r²SCAN+rVV10 gives a free-standing slab model of the anatase (I41/amd) TiO2 (101) surface containing 6 cation layers (2×1 cell, bare, doped with 1 Zr for Ti per 39 Å² cell, dopants in the second cation layer) (remark: this method missed its lab check) a segregation energy from the film's middle (negative if favorable) of -0.052 eV per Zr.